Compound & Space group & Method & Result \\
\hline
Rb$_2$Te$_2$O$_7$ & Pbam & HSE & computed smallest direct gap 3.19 eV; computed band gap with SOC 2.62 eV; computed spin-orbit-corrected direct band-gap energy 3.20 eV \\
Rh$_2$FeSe$_4$ & Cm & HSE & computed smallest direct gap 0.48 eV \\
AgXeF$_9$ & I4/m & r²SCAN+rVV10 & computed smallest direct gap 2.03 eV; computed band gap with SOC 1.97 eV \\
SrLi$_4$Br$_6$ & Cmcm & HSE & computed smallest direct gap 5.78 eV; computed band gap with SOC 5.49 eV; computed spin-orbit-corrected direct band-gap energy 5.69 eV \\